Computed values

Q: What does scalar-relativistic CCSD(T) give for the La–Tl pair (neutral atoms, isolated) (lowest electronic state found, relative to the separate atoms) (remark: not checked against measurements)?
A: The interatomic potential at 1.1 Å is 241.5 eV.

Task: estimate the scalar-relativistic MP2 result for an isolated pair of neutral Ir and Bi atoms (lowest electronic state found, relative to the separate atoms) (remark: not checked against measurements; lacks spin-orbit coupling, which matters here; far from CCSD(T), as second order isn't enough).
Answer: interatomic potential at 1.8 Å 6.195 eV, interatomic potential at 2 Å -1.227 eV, interatomic potential at 2.2 Å -3.830 eV and interatomic potential at 2.4 Å -4.368 eV